First-principles data

formula; theory; remark; thermochemical threshold energy at 0 K [eV]
gas-phase dissociative electron attachment e⁻ + Si(O)MeF → Si(O)Me⁻ + F; r²SCAN-D4//ωB97X-D3(BJ); not checked against measurements; 4.61
gas-phase dissociative ionization e⁻ + BCl3(SMe2) → BCl2(SMe2) + Cl⁺ + 2 e⁻; PBE0-D3(BJ)//ωB97X-D3(BJ); not checked against measurements; 17.59
dissociative ionization of gaseous ScCl₂(SH) into ScCl(SH) + Cl⁺ + 2 e⁻ by electron impact; ωB97M-V//ωB97X-D3(BJ); not checked against measurements; 18.11
gas-phase dissociative electron attachment e⁻ + AlHEt2 → AlHEt⁻ + C2H5; r²SCAN-D4//ωB97X-D3(BJ); not checked against measurements; 2.09